Formula & Space group & Case & Functional & Remark & Energy of substitution [eV] \\
\hline
Zr$_3$Ti$_3$SiAs$_2$ & P31m & P$_{\mathrm{As}}$, 1 in 6 & PBEsol & - & -0.50 \\
BaSr$_4$Zn & P4/mmm & Ga$_{\mathrm{Zn}}$, 1 in 4 & PBEsol & doubtful & -0.52 \\
CdHgS2 & I-42d & Ga substituting for Cd, 1 in 8 & PET-OMat-S (machine-learned potential) & - & -0.13 \\
rutile-like cobalt dicyanamide & - & Se$_{\mathrm{N}}$ (next to 1 C), 1 in 24 & r2SCAN & doubtful & 1.86 \\
rhombohedral NaBiF6 & R-3, rhombohedral & Mg replacing Na (Mg_Na), 1 in 4 & PET-OMat-S (machine-learned potential) & - & -2.98 \\
fcc copper & - & Cr$_{\mathrm{Cu}}$, 1 in 27 & PBEsol & - & 1.11 \\
Ca$_2$Ni$_3$As$_4$ & P4mm & Ge$_{\mathrm{As}}$ (5-fold site), 1 in 16 & LDA & doubtful: it includes the strain energy of another functional's geometry & 0.54 \\
ordered In$_{0.75}$Ga$_{0.25}$S & P2/m & Te$_{\mathrm{S}}$ (site 1 of 4), 1 in 16 & r2SCAN & - & 0.97 \\